Computed values

At the DFT-LDA level, Ru₃Ir (space group No. 156) (biaxially strained by -3.6% in the (0001) plane) shows a N(E) within ~0.4 eV of E_F of 0.810 states/eV per atom.

At the r²SCAN level, Mg₄GaPb (space group No. 74) shows a N(E) within ~0.4 eV of E_F of 0.339 states/eV per atom and an energy relative to the P4/mmm ordering of -0.857 meV per atom.

At the r2SCAN+SOC level, Pd3TaTeSe7 (space group Pm) (-2.4% uniaxial strain along [001]) shows a N(E) within ~0.4 eV of E_F of 0.412 states/eV per atom.

At the v2-sregTM level, V₃S₂Te₄ (space group No. 156) (antiferromagnetic order between adjacent (112̄0) planes) shows a N(E) within ~0.4 eV of E_F of 0.780 states/eV per atom and a largest single-site spin moment (m_max) of 0.721 μB.

According to TM, MnGa₂BiO₈ (space group No. 65) has a N(E) within ~0.4 eV of E_F of 0.234 states/eV per atom, a spin polarization near the Fermi level of 78.50 % and a largest single-site spin moment (m_max) of 2.384 μB.

According to r2SCAN+SOC, La₄Bi₃Te (space group No. 69) has a N(E) within ~0.4 eV of E_F of 0.361 states/eV per atom.

At the r²SCAN level, WCu2Al8 (space group C2/m) shows a N(E) within ~0.4 eV of E_F of 0.301 states/eV per atom.

According to GGA-PBEsol, BaEu₂Cu₆Al₃ (space group No. 12) (+3.6% equibiaxial strain in (010), other strain components zero) has a N(E) within ~0.4 eV of E_F of 1.482 states/eV per atom, a spin polarization near the Fermi level of 65.36 %, a largest single-site spin moment (m_max) of 6.797 μB, a strain-induced change in total energy of 20.57 meV per atom and a mean in-plane normal stress in the tension-positive convention of 4.140 GPa.

At the optB88-vdW level, Ta4Te7S (space group Pm) (+1.5% biaxial strain in the (001) plane) shows a N(E) within ~0.4 eV of E_F of 0.553 states/eV per atom.

According to MS-PBEl, NbCo₅ (space group No. 65) (non-spin-polarized) has a N(E) within ~0.4 eV of E_F of 1.207 states/eV per atom.

According to LDA (VWN), δ3-molybdenum mononitride (under an applied pressure of 10 GPa) has a N(E) within ~0.4 eV of E_F of 0.390 states/eV per atom.

At the DFT-LDA level, Pd₉Ni₂Au (space group No. 123) (under an applied pressure of 12 GPa) shows a N(E) within ~0.4 eV of E_F of 1.478 states/eV per atom, a spin polarization near the Fermi level of -26.39 % and a largest single-site spin moment (m_max) of 0.756 μB.

According to PBEsol+SOC, NiTi₂S₄ (space group No. 12) has a N(E) within ~0.4 eV of E_F of 0.446 states/eV per atom.

At the TASK level, WVO₄ (space group No. 109) ([100] axis strained uniaxially by +1.5%) shows a N(E) within ~0.4 eV of E_F of 0.358 states/eV per atom.

At the HSE level, L12 ScPd₃ shows a N(E) within ~0.4 eV of E_F of 0.407 states/eV per atom.

At the GGA-PBEsol level, NbSiC2 (space group P3m1) shows a N(E) within ~0.4 eV of E_F of 0.347 states/eV per atom.